cubic rhodium metal (Fm-3m), [211] tensile deformation with full transverse and shear relaxation; r²SCAN (remark: run without spin, though a magnetic state lies lower at the highest stress; past the first instability in r2SCAN); volume change at 10% tensile strain 5.3 %; volume change at 12.5% tensile strain 6.4 %; volume change at 15% tensile strain 7.3 %; volume change at 17.5% tensile strain 8.1 %
interstitial Rh in amorphous GeS2, averaged over the lowest-energy site in each cell; DD-PBE0 on r2SCAN geometries (remark: not checked against measurements; a learned potential made the glass; the guest binds to a flaw of the glass in some cells; charge or spin leaves the guest in some cells; an electronic state is unsure); (+3/+1) thermodynamic transition level above the valence band edge 0.05 eV
silicon, substitutional Sn neighboring N in an interstitial position, spin state with total moment 1 μB for defect charge 0 and 0 μB for defect charge -1, metastable form of the defect at charge 0; HSE; mass-weighted displacement ΔQ between charge states 0 and -1 2.50 amu^½ Å; largest shift in atomic position between the relaxed 0 and -1 charge states 0.32 angstrom
(101)-oriented alpha-cristobalite SiO2 with 4.9 Q3 Si-OH surface sites per nm², band of the O-H stretch of OH bonded to Si (one mode per cell) at the reacting site after the step O-SiMe3* + SiCl4 → O-SiCl3* + SiMe3Cl (earlier: SiMe3(NMe2) binds at O-H and loses NMe2 as HNMe2), slab model with a cell area of 1.6 nm²; rev-vdW-DF2 (remark: such values missed their lab check in r2SCAN+rVV10; the product may have lower forms); harmonic frequency 3712 1/cm
adsorbate-free Cu(111), C atom (in a molecule with no bond to the surface; bonded to H and 2 C; one of 2 alike) of intact adsorbed pyrrole, adsorbed at a surface density of 1.14 × 10¹⁴ per cm²; PBEsol ΔSCF on r2SCAN+rVV10 geometries (remark: not checked against measurements; a charge-transfer final state, so the main line may lie higher); core-level C 1s binding-energy shift (relative to C bonded to H and 2 C in gaseous pyrrole, after adding the adsorbate-free surface's work function) -0.48 eV
reaction Co(acac)2* → Co(CH3C(O)CHC(CH2)O)(acac)* + H* on Co/Si-terminated CoSi(100) precovered with 3.8 I per nm², 1.56 nm² cell, acac: acetylacetonate; harmonic transition-state theory on optB88-vdW//rev-vdW-DF2 (remark: the same calculation in rev-vdW-DF2 missed its lab check on clean surfaces' barriers; a pose with a barely broken bond is lower; an adsorbed state may be short-lived; the barrier may be too high, as the path starts above the reactants' lowest state; the search may have missed a lower arrangement of the layer; may be too fast, as any rise to the separated fragments isn't counted); log10 of the forward rate constant in s⁻¹ at 200 °C -1.2; log10 of the forward rate constant in s⁻¹ at 300 °C 1.1; log10 of the forward rate constant in s⁻¹ at 400 °C 2.7
amorphous In-Zn oxide (In:Zn = 1:1), O atom (of a hydroxyl; neighbours Zn at 2.03 Å (which has 4 O), In at 2.22 Å (6 O), In at 2.41 Å (5 O); H at 0.980 Å; 0.98 Å from the defect) at interstitial H (charge +1; as a hydroxyl; nearest metals In at 2.4 Å, Zn at 2.4 Å, In at 2.7 Å, Zn at 2.7 Å and In at 2.7 Å); r2SCAN with a full core hole (remark: such values missed their lab check; a learned potential made the glass); defect-induced shift of the same atom's O K-edge onset 2.04 eV; O K-edge XANES centroid shift (same atom, with defect minus without) 0.83 eV
bare cubic TaN(100), distorted, surface Ta atom (bonded to 5 N, and to N of the adsorbate; level with the adsorbate-free surface's top heavy atom) beside adsorbed atomic N, coverage 0.65 per nm²; r2SCAN+rVV10 (remark: the thin slab distorts; the surface is metastable, as it has a lower form; a bond of the surface opens); minimum Ta–N bond length 2.27 angstrom; longest Ta–N bond length 2.80 angstrom; d(Ta–N_ads) 1.71 angstrom
amorphous In-Ga oxide (In:Ga = 1:2), O atom (bonded to 3 Ga; to 1 In and 2 Ga without the defect; 2.36 Å from the defect) at an O vacancy (charge +2; the missing O was bonded to 1 In and 2 Ga; nearest metals Ga at 2.1 Å, Ga at 2.4 Å, Ga at 2.8 Å, In at 3.2 Å and Ga at 3.4 Å); HSE06 on r2SCAN geometries (remark: such values missed their lab check; a learned potential made the glass; includes a lasting rearrangement of the glass); ¹⁷O C_Q 6.68 MHz
solid Nd(ptac)3(bipy), molecular crystal, space group P-1, 2 formula units per primitive cell; r2SCAN+rVV10//rev-vdW-DF2 (remark: the same calculation in rev-vdW-DF2 missed its lab check on differences between like compounds); vibrationless sublimation energy Δ_subE at 0 K 230.7 kJ mol⁻¹; ΔH_sub(298 K) estimated as ΔE_static − 2RT 225.8 kJ mol⁻¹
ZnF2 (110) surface, ligand transfer F* + Hacac → acac* + HF, which hands acac to a top Zn atom (originally bonded to 5 F), in-plane supercell area: 1.65 nm2; transition-state theory on RPBE//r2SCAN+rVV10 (remark: r2SCAN+rVV10 missed its lab check on barriers; a lower path may exist; the products lie above the transition state); log10 k (k in s⁻¹) at 150 °C, starting from the adsorbed state 1.8; log10 k (k in s⁻¹) at 250 °C, starting from the adsorbed state 4.0
single Mg atom adsorbed at the B step edge (triangular microfacet) of Al(111); GGA-PBEsol (remark: the same calculation in r2SCAN+rVV10 missed its lab check on metal adatoms); adsorption energy at the step foot, relative to the free atom (negative = bound) -1.696 eV
Si3H8* → SiH3SiH2* + SiH3* over NiSi(111) terminated by Ni and Si, acac precoverage 1.9 nm⁻², 1.54 nm² cell, acac: acetylacetonate; optB88-vdW//rev-vdW-DF2 (remark: not checked against measurements; an adsorbed state may be short-lived); energy change of the surface reaction, each species adsorbed on its own -1.11 eV
amorphous In-Ga-Zn oxide (In:Ga:Zn = 5:1:6), nearest metal to an H on metal at an O vacancy holding two H (charge 0); HSE06 ΔSCF on r2SCAN geometries (remark: not checked against measurements; a learned potential made the glass; some sites include a lasting rearrangement of the glass); Zn 2p XPS binding-energy shift from the element's average in the defect-free film (mean over 6 Zn-occupied sites) 0.09 eV; minimum Zn 2p core-level shift (CLS) across 6 Zn sites, referenced to the mean Zn binding energy in the defect-free film -0.16 eV; Zn 2p chemical shift with respect to the average Zn 2p binding energy in the defect-free film, highest of 6 sites where that atom is zinc 0.39 eV; dispersion (1 s.d.) of zinc 2p core-level shifts among the 6 such sites occupied by zinc 0.21 eV; site-averaged zinc 2p core-electron binding energy shift (ΔCEBE) for the 3 sites bonded to 3 oxygen and 1 hydrogen atoms, relative to the zinc mean in the defect-free film 0.27 eV; site-averaged zinc 2p core-electron binding energy shift (ΔCEBE) for the 3 sites bonded to 4 oxygen and 1 hydrogen atoms, relative to the zinc mean in the defect-free film -0.09 eV
amorphous InGaZnO_x (In/Ga/Zn molar ratio 3/1/1), O atom (neighbours Ga at 1.86 Å (which has 4 O), Ga at 2.09 Å (4 O), In at 2.17 Å (6 O), In at 2.33 Å (6 O); 2.36 Å from the defect) at an O vacancy (charge 0; the missing O was bonded to 1 In and 2 Ga; nearest metals In at 1.5 Å, Ga at 1.6 Å, Ga at 2.4 Å, Zn at 2.7 Å and In at 3.4 Å), 1 eV broadening applied, energy calibrant: measured ZnO peak; LAK with a full core hole on r2SCAN geometries (remark: such values missed their lab check; a learned potential made the glass); leading-edge position of the O K-edge XAS at σ_abs = 0.25 Mb 532.41 eV; absorption-weighted mean photon energy ⟨E⟩ at the O K edge from 528 to 548 eV 538.18 eV; O K-edge XAS peak position (1st of 2 peaks) 534.4 eV; position of the 2nd of 2 oxygen K-edge absorption peaks 538.4 eV
amorphous In3GaZn2O8 capped with amorphous HfO2, added Al atom (bonded to 5 O at 1.81 to 2.00 Å; 1.3 Å into the amorphous In3GaZn2O8 from the interface) at Al on In's site with added H (charge +1; 0.6 Å into the amorphous In3GaZn2O8 from the interface) in a stack; r2SCAN ΔSCF on HSE06 geometries (remark: atoms' shifts narrowly missed their lab check; one small model of the interface); Al 2p peak position (binding energy, amorphous In3GaZn2O8 VBM at zero, calibrated to one experimental peak) 72.42 eV
β-Si3N4(0001) with 6.0 NH2 and 6.0 NH per nm², reaction N-H* + N-Mg(C5H5)* → (N)2Mg* + CpH (later ligand exchange; following N-H* + MgCp2 → N-Mg(C5H5)* + CpH; the grafted Mg is bonded to one N and two NH2 of the surface), 1.50 nm² cell; rev-vdW-DF2//r2SCAN+rVV10 (remark: not checked against measurements); ΔE_rxn (to separated products) 1.63 eV; energy of reaction to the adsorbed products, without desorption 1.11 eV; energy of desorption of the volatile reaction product 0.52 eV
cubic boron phosphide (F-43m), [110] tensile deformation with full transverse and shear relaxation; r²SCAN (remark: this method missed its lab check; in r2SCAN an instability sets in before the peak); theoretical tensile strength, taken at the first true-stress peak 44.1 GPa; ideal strength normalized by Young's modulus 0.110
sinoite (disilicon dinitride oxide), F-for-O substitution, spin state with total moment 1 μB for defect charge 0 and 0 μB for defect charge -1, metastable form of the defect at charge -1; HISS (remark: one charge is never the lowest (negative U); such barriers missed their lab check, and real ones can be far lower); classical activation energy for electron capture at charge 0, from the CC diagram 0.08 eV; non-radiative electron-capture barrier by Marcus theory, starting from charge state 0 0.08 eV; nonradiative hole capture barrier in the Marcus approximation, charge state -1 before capture 2.27 eV
the reaction Ir(hfac)(CO)2* → Ir(CF3C(O)CC(CF3)O)(CO)2* + H* on Ir(100), hfac: hexafluoroacetylacetonate; r2SCAN+rVV10//rev-vdW-DF2 (remark: this method puts whole depositions too far uphill); energy change of the surface reaction, each species adsorbed on its own -0.55 eV
amorphous HfSiO4, reaction Si-O + CH3OH → Si-OCH3 + H-O of one molecule with one Si-O bond, at one 1.66 Å bond picked as typical, with the attacked Si bonded to 4 O, and the leaving O to 1 Si and 2 Hf at angles of 100° and 101° to the bond, with the molecule beside it, before it reacts; r2SCAN+rVV10 (remark: a learned potential made the glass; other bonds change too); distance of the departing oxygen atom from the attacked silicon atom 1.66 angstrom; internuclear distance r between the attacked silicon and the oxygen of the attacking molecule 2.80 angstrom; O–H distance (O from the molecule, H the transferred atom) 0.99 angstrom; d(O_leaving–H_transferred) 3.31 angstrom
rutile germania (P42/mnm), Co-for-Ge substitution, spin state with total moment 0 μB for defect charge -1 and 1 μB for defect charge -2, metastable form of the defect at charge -2; HISS (remark: a lower electronic state was found; such values missed their lab check); vertical photoionization energy for electron emission from charge state -2 2.22 eV; Eem^vert (h⁺ capture, initial q = -2) 2.82 eV
amorphous In-Ga oxide (In:Ga = 1:1), O atom (neighbours Ga at 1.87 Å (which has 5 O), Ga at 1.91 Å (5 O), In at 2.25 Å (6 O)), defect-free, quenched sample 6, 1 eV broadening, energy scale calibrated to ZnO's measured peak; LAK with a full core hole on r2SCAN geometries (remark: such values missed their lab check; a learned potential made the glass); leading-edge position of the O K-edge XAS at σ_abs = 0.25 Mb 531.92 eV; absorption-weighted mean photon energy ⟨E⟩ at the O K edge from 528 to 548 eV 538.90 eV; O K-edge XAS peak position (1st of 3 peaks) 534.4 eV; position of the 2nd of 3 oxygen K-edge absorption peaks 538.0 eV; hν at O K-edge XAS peak 3 of 3 540.0 eV
cubic yttria (Ia-3), Si-for-Y substitution, on Y bonded to 6 O at 2.28 Å on average, magnetization 0 μB per cell at charge -1 and 1 μB per cell at charge -2, not the lowest-energy form at charge -1; DD-r2SCAN (remark: it has rearranged away from the named sites; such values missed their lab check); E_rel (q = -1, from the q = -2 geometry) 1.10 eV; Huang–Rhys factor for lattice relaxation after the charge-state change -2 → -1, evaluated in charge state -1 28; effective vibrational quantum ħΩ at charge -1 along the generalized coordinate Q between charge states -1 and -2 34 meV; E_rel (q = -2, from the q = -1 geometry) 1.10 eV; Huang–Rhys factor for lattice relaxation after the charge-state change -1 → -2, evaluated in charge state -2 28; effective vibrational quantum ħΩ at charge -2 along the generalized coordinate Q between charge states -1 and -2 34 meV